Simulation summary

P_Si substitution at a Si dangling bond backed by two C and one N, near the interface of nitridated SiO₂ on 4H-SiC(112̄0), 0.7 Å into the 4H-SiC from interface 1 by TASK (remark: one site in one model; shallow levels aren't counted) → stable charge with the Fermi level at the VBM of 4H-SiC 1 e, stable charge with the Fermi level at the CBM of 4H-SiC 0.00 e